InSb3(PO4)6 (Pc)
functional: r2SCAN + spin-orbit coupling
valence-band spin-splitting energy: 1 meV
spin splitting ΔCB: 0.00 meV

C10H16Cl2N2O4 (P21/c)
functional: r2SCAN + spin-orbit coupling
valence-band spin-splitting energy: 0.00 meV
α (VB spin splitting): 0.00 eV Å
spin splitting ΔCB: 0.00 meV
linear spin-splitting coefficient of the conduction band: 0.00 eV Å

KNa5P2 (Immm)
functional: r2SCAN + spin-orbit coupling
valence-band spin-splitting energy: 0.00 meV
α (VB spin splitting): 0.00 eV Å
spin splitting ΔCB: 0.00 meV
linear spin-splitting coefficient of the conduction band: 0.00 eV Å

LiCl5 (Cm)
functional: r2SCAN + spin-orbit coupling
valence-band spin-splitting energy: 0.00 meV
spin splitting ΔCB: 0.00 meV

RbLaSnS4 (P21/m)
functional: r2SCAN + spin-orbit coupling
valence-band spin-splitting energy: 0.00 meV
α (VB spin splitting): 0.00 eV Å
spin splitting ΔCB: 0.00 meV
linear spin-splitting coefficient of the conduction band: 0.00 eV Å

C3H7CdCl2NO2 (Pna21)
functional: r2SCAN + spin-orbit coupling
valence-band spin-splitting energy: 1 meV
spin splitting ΔCB: 0.00 meV

(ClO2)GeF5 (C2221)
functional: r2SCAN + spin-orbit coupling
valence-band spin-splitting energy: 4 meV
spin splitting ΔCB: 0.00 meV

CsK2In3F12 (R-3m)
functional: r2SCAN + spin-orbit coupling
valence-band spin-splitting energy: 0.00 meV
α (VB spin splitting): 0.00 eV Å
spin splitting ΔCB: 0.00 meV
linear spin-splitting coefficient of the conduction band: 0.00 eV Å

Na2Zn3(SeO3)4·2H2O (C2/c)
functional: r2SCAN + spin-orbit coupling
valence-band spin-splitting energy: 0.00 meV
α (VB spin splitting): 0.00 eV Å
spin splitting ΔCB: 0.00 meV
linear spin-splitting coefficient of the conduction band: 0.00 eV Å

La2ScGaO6 (P21/c)
functional: r2SCAN + spin-orbit coupling
valence-band spin-splitting energy: 0.00 meV
α (VB spin splitting): 0.00 eV Å
spin splitting ΔCB: 0.00 meV
linear spin-splitting coefficient of the conduction band: 0.00 eV Å

SrHfTe3 (C2/m)
functional: r2SCAN + spin-orbit coupling
valence-band spin-splitting energy: 0.00 meV
α (VB spin splitting): 0.00 eV Å
spin splitting ΔCB: 0.00 meV
linear spin-splitting coefficient of the conduction band: 0.00 eV Å

Zn2TeS (P-4m2)
functional: r2SCAN + spin-orbit coupling
valence-band spin-splitting energy: 0.00 meV
spin splitting ΔCB: 0.00 meV

C14H14N2O2S (P-1)
functional: r2SCAN + spin-orbit coupling
valence-band spin-splitting energy: 0.00 meV
α (VB spin splitting): 0.00 eV Å
spin splitting ΔCB: 0.00 meV
linear spin-splitting coefficient of the conduction band: 0.00 eV Å

Rb2NiAs2 (Cmcm)
functional: r2SCAN + spin-orbit coupling
valence-band spin-splitting energy: 0.00 meV
α (VB spin splitting): 0.00 eV Å
spin splitting ΔCB: 0.00 meV
linear spin-splitting coefficient of the conduction band: 0.00 eV Å

KCuTe (P-6m2)
functional: r2SCAN + spin-orbit coupling
valence-band spin-splitting energy: 0.00 meV
spin splitting ΔCB: 0.00 meV

GaAlO3 (Pna21)
functional: r2SCAN + spin-orbit coupling
valence-band spin-splitting energy: 0.00 meV
spin splitting ΔCB: 0.00 meV

Rb2AgInCl6 double perovskite (Fm-3m)
functional: r2SCAN + spin-orbit coupling
valence-band spin-splitting energy: 0.00 meV
α (VB spin splitting): 0.00 eV Å
spin splitting ΔCB: 0.00 meV
linear spin-splitting coefficient of the conduction band: 0.00 eV Å

Cu2HgSiSe2S2 (Fmm2)
functional: r2SCAN + spin-orbit coupling
valence-band spin-splitting energy: 3 meV
α (VB spin splitting): 0.16 eV Å
spin splitting ΔCB: 6 meV
linear spin-splitting coefficient of the conduction band: 0.46 eV Å

OsO4 (C2/c)
functional: r2SCAN + spin-orbit coupling
valence-band spin-splitting energy: 0.00 meV
α (VB spin splitting): 0.00 eV Å
spin splitting ΔCB: 0.00 meV
linear spin-splitting coefficient of the conduction band: 0.00 eV Å

NbIrSe4 (Pmn21)
functional: r2SCAN + spin-orbit coupling
valence-band spin-splitting energy: 38 meV
α (VB spin splitting): 0.38 eV Å
spin splitting ΔCB: 26 meV
linear spin-splitting coefficient of the conduction band: 0.31 eV Å

C10H9I3N2 (P-1)
functional: r2SCAN + spin-orbit coupling
valence-band spin-splitting energy: 0.00 meV
α (VB spin splitting): 0.00 eV Å
spin splitting ΔCB: 0.00 meV
linear spin-splitting coefficient of the conduction band: 0.00 eV Å

C12H9AuCl3N3 (P-1)
functional: r2SCAN + spin-orbit coupling
valence-band spin-splitting energy: 0.00 meV
α (VB spin splitting): 0.00 eV Å
spin splitting ΔCB: 0.00 meV
linear spin-splitting coefficient of the conduction band: 0.00 eV Å

SbO(PO4) (P212121)
functional: r2SCAN + spin-orbit coupling
valence-band spin-splitting energy: 0.00 meV
spin splitting ΔCB: 0.00 meV

CsLi2Br3 (Immm)
functional: r2SCAN + spin-orbit coupling
valence-band spin-splitting energy: 0.00 meV
α (VB spin splitting): 0.00 eV Å
spin splitting ΔCB: 0.00 meV
linear spin-splitting coefficient of the conduction band: 0.00 eV Å